Simulation summary

Formula  Space group  Method  Reflectance (450 nm) [%]  Reflectance (550 nm) [%]  Reflectance (633 nm) [%]  Reflectance (650 nm) [%]
orthorhombic Nd3B2N4  Immm, orthorhombic  r²SCAN  24  21  22  21